Simulation summary

formula	system	theory	remark	result
amorphous form of InGaZnO4	O atom (bonded to 1 In and 3 Zn; 3.44 Å from the defect) at interstitial H (charge +1; as a hydroxyl; nearest metals Zn at 2.2 Å, Zn at 2.4 Å, In at 2.5 Å, Ga at 2.7 Å and Ga at 2.8 Å)	HSE06 on r²SCAN geometries	such values missed their lab check; a learned potential made the glass	¹⁷O QCC (C_Q) 2.64 MHz
gas-phase reaction Si2H6 → SiH4 + SiH2	-	transition-state theory on ωB97M-V with Lindemann falloff	this method missed its lab check on main-group rates; the saddle lies below the separated products	log₁₀ k_ub (s⁻¹), upper bound at T = 300 °C and p(N2) = 100 Pa -3.8
H/Si(001)-(2×1)	reaction SiCl2(g) + H* → SiHCl2* (insertion in a surface bond) at a surface Ge atom next to Ge, 2.36 nm² cell	r²SCAN+rVV10	not checked against measurements	E_ads before reaction (negative = bound) -0.63 eV; energy of the product relative to the separated reactants -2.17 eV
Al(CH3CH(CH2)CH3)3I* decomposition to Al(CH3CH(CH2)CH3)3* + I* on the Al termination of Al3Ti(110)	-	RPBE//rev-vdW-DF2	no saddle was found on the path; the top lies below the separated reactants or products	forward barrier on the proposed reaction coordinate, measured from the adsorbed reactant 0.15 eV
(Ba, Ta) co-doped anatase TiO2 (1 Ba_Ti + 2 Ta_Ti in 16 f.u.)	lowest arrangement found, stress-free, space group P1	DFT (PBEsol)	not checked against measurements	lowest zone-centre optical mode frequency (48-atom cell, LO–TO splitting neglected) 44 cm-1; frequency of the hardest optical Γ mode in the 48-atom cell with no LO-TO correction 940 cm-1
otherwise clean AlN(10-10) surface	reaction C2H5* + H* → C2H6(g) (recombinative desorption) at two bonded surface atoms (Al-C2H5 and N-H), 1.23 nm² cell	r²SCAN+rVV10	this method missed its lab check on barriers	forward reaction barrier, E_a,fwd 1.85 eV; activation energy of the reverse reaction starting from the adsorbed products 0.75 eV
gas-phase dissociative ionization e⁻ + Zn(OH)(dmap) → Zn(dmap) + OH⁺ + 2 e⁻	dmap: 1-dimethylamino-2-propoxo	PBE0-D3(BJ)//ωB97X-D3(BJ)	not checked against measurements	reaction threshold energy from thermochemistry at 0 K 17.13 eV
strontium-doped ZrO2 in the polar Pca2_1 phase, Sr on 3.12% of cation sites with compensating V_O on 1.56% of O sites	(111) film at +2% biaxial strain, one quasi-random Zr31SrO63 cell, single domain, axis 1 the long one and 3 along the polarization as counted from fluorite	DFT (r2SCAN)	not checked against measurements	elastic stiffness C11 253 GPa; elastic stiffness C22 347 GPa; elastic stiffness C33 352 GPa; elastic stiffness C23 108 GPa; elastic stiffness C13 68 GPa; elastic stiffness C12 91 GPa